Calculated properties

When the reaction MoCl5 → MoCl4* + Cl* on amino-functionalized HfO2(001) (monoclinic phase, μ-NH2 coverage 3.8/nm², μ-OH coverage 3.8/nm²) (A = 1.06 nm², P = 10 Pa) is calculated with transition-state theory on r²SCAN+rVV10 (remark: this method missed its lab check on sticking probabilities; a higher saddle may lie on the way; an unconfirmed saddle; the adsorbed molecule has a nearly broken bond; the product can fall back, so it assumes a further step that takes 1 s; the saddle may be that of another motion; the slab has a lower form; with estimated vibrations), the log10 of the net rate per site in s⁻¹, ignoring competing reactions (150 °C) is 0.3, the log10 of the net rate per site in s⁻¹, ignoring competing reactions (250 °C) is 0.3, the log10 of the net rate per site in s⁻¹, ignoring competing reactions (350 °C) is 0.2 and the log10 of the net rate per site in s⁻¹, ignoring competing reactions (450 °C) is -1.2.